We ran PBEsol on Ta replacing Al (Ta$_{\mathrm{Al}}$) in AlAs (aluminium arsenide) (charge-neutral, N↑ − N↓ = 2) and found that its nearest-neighbor Ta–As distance (4 As atoms) is 2.51 Å and its Ta–As stretching force constant for the 4 nearest As neighbors is 9.1 eV/Å².